First-principles data

Within MACE-MPA-0 (machine-learned potential), TaNi3Cu3Ga (Pmmm) (at 12 GPa) is found to have a volume per atom of 11.7 A^3/atom.
La4O2S2Se3 (Amm2) (under 1 GPa pressure) was studied in MACE-MPA-0 (machine-learned potential), where its volume per atom equals 24.4 A^3/atom.
Within DFT-PBEsol, NiPtSi2Ti2 (Pmn21) (ε_biax = +0.75% in the (010) plane) is found to have a volume per atom of 13.8 A^3/atom.
CrSi4W (Cmmm) (ε_biax = +0.8% in the (001) plane) was studied in PET-OMAD-S (machine-learned potential), where its volume per atom equals 12.8 A^3/atom.